When SnIrF6 (R-3) is calculated with SevenNet-l3i5 (machine-learned potential), the lowest optical phonon frequency at Γ (imaginary shown as negative) is 71.86 cm-1.

When TiNiCoAl (F-43m) (at 8 GPa) is calculated with BEEF-vdW, the lowest optical phonon frequency at Γ (imaginary shown as negative) is 176.2 cm-1.

When Cd1 Mo1 O8 Sr1 W1 (I-4) is calculated with PET-OMat-S (machine-learned potential), the lowest optical phonon frequency at Γ (imaginary shown as negative) is 73.61 cm-1.

When Co4 Nb1 Sc1 (F-43m) (+2% (110) biaxial strain, out-of-plane dimension fixed) is calculated with PET-OMat-S (machine-learned potential), the lowest optical phonon frequency at Γ (imaginary shown as negative) is 99.21 cm-1.

When Nb2V3Al (R-3m) is calculated with r2SCAN meta-GGA, the lowest optical phonon frequency at Γ (imaginary shown as negative) is 138.8 cm-1.

When Al1 La2 N1 Sr1 (P4/mmm) is calculated with DFT (PBEsol), the lowest optical phonon frequency at Γ (imaginary shown as negative) is 31.36 cm-1.

When Al1 N3 Sc2 (I4/mmm) (uniaxially strained by +2.25% along [001], zero transverse strain) is calculated with DFT (PBEsol), the lowest optical phonon frequency at Γ (imaginary shown as negative) is 134.5 cm-1.

When PbBr2 (P3m1) is calculated with DFT-LDA, the lowest optical phonon frequency at Γ (imaginary shown as negative) is 22.73 cm-1.

When Nb2PtAl3 (P63/mmc) is calculated with HSE06 hybrid DFT, the lowest optical phonon frequency at Γ (imaginary shown as negative) is 85.87 cm-1.

We ran PET-OMat-S (machine-learned potential) on ordered InP0.75Sb0.25 (R3m) (same cell size and shape as In4As3Sb) and found that its lowest optical phonon frequency at Γ (imaginary shown as negative) is 23.84 cm-1.

When Al2 As4 Ba2 Mg1 (C2/m) is calculated with r2SCAN meta-GGA, the lowest optical phonon frequency at Γ (imaginary shown as negative) is 49.39 cm-1, the average lattice thermal conductivity at 300 K is 1.917 W/mK and the isotopically pure lattice thermal conductivity κ_pure at 300 K, averaged over x, y and z is 1.921 W/mK.

When Al4NP2Bi (P-4m2) is calculated with DFT-LDA, the lowest optical phonon frequency at Γ (imaginary shown as negative) is 45.19 cm-1.

We ran vdW-DF2 on antiperovskite Sr3PbO (Pm-3m) (-1% biaxial strain in the (110) plane) and found that its lowest optical phonon frequency at Γ (imaginary shown as negative) is 59.91 cm-1.

When F8 Sr1 Y2 (C2/m) is calculated with PET-MAD-S 1.6 (machine-learned potential), the lowest optical phonon frequency at Γ (imaginary shown as negative) is 40.31 cm-1.

When cinnabar-type CdTe (+1% [1-100] uniaxial strain) is calculated with DFT-LDA, the lowest optical phonon frequency at Γ (imaginary shown as negative) is 10.96 cm-1.

We ran DFT (PBEsol) on Ga2AlAsTe3 (Cm) and found that its lowest optical phonon frequency at Γ (imaginary shown as negative) is 29.68 cm-1.

When Re1 Se3 Te1 Zr1 (P3m1) (at a pressure of 4 GPa) is calculated with rVV10, the lowest optical phonon frequency at Γ (imaginary shown as negative) is 26.70 cm-1.

We ran HSE06 hybrid DFT on Hf4WCr (P4/mmm) and found that its lowest optical phonon frequency at Γ (imaginary shown as negative) is 54.04 cm-1.

When Ag1 Al1 Cd2 Te4 (I-42m) (at a pressure of 1.5 GPa) is calculated with HSE06 hybrid DFT, the lowest optical phonon frequency at Γ (imaginary shown as negative) is 32.11 cm-1.

We ran r2SCAN meta-GGA on Ba3 O8 V2 (R-3m) (+1.5% [1-100] uniaxial strain) and found that its lowest optical phonon frequency at Γ (imaginary shown as negative) is 39.05 cm-1, its mean electronic dielectric constant ε∞ is 3.667 and its isotropically averaged refractive index n(λ → ∞) is 1.915.

As measured, unstrained KNbO3 (Amm2) has an electronic permittivity of 4.5 (single crystal, at 1060 nm, square of refractive index at 1.06 um) and a refractive index of 2.2 (single crystal, at 633 nm). We ran DFT (PBEsol) on rhombohedral KNbO3 (+2% (11-20) biaxial strain, out-of-plane dimension fixed) and found that its lowest optical phonon frequency at Γ (imaginary shown as negative) is 156.3 cm-1, its mean electronic dielectric constant ε∞ is 5.163 and its isotropically averaged refractive index n(λ → ∞) is 2.272.

When Al2 Co2 Ti1 (I4/mmm) is calculated with r2SCAN meta-GGA (remark: doubtful), the lowest optical phonon frequency at Γ (imaginary shown as negative) is -157.2 cm-1.

We ran DFT (PBEsol) on ordered Hf0.5Ti0.5SiS4 (I-4m2) (-1.5% [100] uniaxial strain) and found that its lowest optical phonon frequency at Γ (imaginary shown as negative) is -61.40 cm-1.

We ran rVV10 on ordered In0.75Ga0.25Se0.75S0.25 (Cm) (uniaxially strained by +1.5% along [001], zero transverse strain) and found that its lowest optical phonon frequency at Γ (imaginary shown as negative) is 41.17 cm-1.

We ran PET-OMAD-S+D3(BJ) (machine-learned potential) on C2 Cl1 N1 O1 (P-1) (at a pressure of 3 GPa) and found that its lowest optical phonon frequency at Γ (imaginary shown as negative) is 92.83 cm-1.

We ran PET-OMat-S+D3(BJ) (machine-learned potential) on As1 Mg4 P2 Rb1 (P4/mmm) and found that its lowest optical phonon frequency at Γ (imaginary shown as negative) is 47.96 cm-1.

We ran HSE06+D3 on Se (Cmme) and found that its lowest optical phonon frequency at Γ (imaginary shown as negative) is -48.90 cm-1.

When Co1 Ir1 V1 (P6_3/mmc) (-0.75% isotropic strain within the (0001) plane) is calculated with r2SCAN meta-GGA, the lowest optical phonon frequency at Γ (imaginary shown as negative) is 127.7 cm-1.

When BaIrNiCu (R3m) is calculated with HISS, the lowest optical phonon frequency at Γ (imaginary shown as negative) is 45.11 cm-1.

We ran DFT (PBEsol) on Ca1 Cs2 Mg1 Se6 Y2 (Amm2) and found that its lowest optical phonon frequency at Γ (imaginary shown as negative) is 21.67 cm-1, its mean electronic dielectric constant ε∞ is 5.150 and its isotropically averaged refractive index n(λ → ∞) is 2.269.

We ran r2SCAN meta-GGA on In2 O7 Ti2 (C2/m) and found that its lowest optical phonon frequency at Γ (imaginary shown as negative) is 107.4 cm-1.

When Ag2HgGeSSe3 (Cm) (+1% biaxial strain in the (001) plane, other dimensions held) is calculated with PET-OMAD-S (machine-learned potential), the lowest optical phonon frequency at Γ (imaginary shown as negative) is 26.85 cm-1.